DFT results

1. hexagonal molybdenum ditelluride (0001) deposited on In6WO12(0001): r2SCAN+rVV10 interfacial work of separation 0.45 J m⁻², shortest interatomic distance across the interface 3.12 Å, interface dipole Δ -0.52 eV